Computed values

[PBEsol] F_O in the TiN(001)/a-HfO2/TiN(001) stack with 5.2 excess O per nm², interface 1, 1.9 Å from the electrode's outermost plane, site bonded to 1 Hf and 1 Ti, 8.6×10¹³ /cm² (remark: one site in one model): number of electrons the electrode gains from the defect, from Bader analysis = 0.25, fluorine Bader charge = -0.72 e